DFT results

pristine Ir(111), surface Ir atom (bonded to 9 Ir, and to Mg of the adsorbate; level with the adsorbate-free surface's top heavy atom; one of 2 alike) beside intact adsorbed MgCp2, coverage 0.98 per nm² / RPBE ΔSCF on r2SCAN+rVV10 geometries (remark: its lab check passed, but had no case like this; partly dissociated, with a bond stretched by over 18%) / core-level Ir 4f7/2 binding energy (from the Fermi level, calibrated to one measured line) 60.27 eV / core-level Ir 4f7/2 binding-energy shift (relative to the substrate's own line) -0.54 eV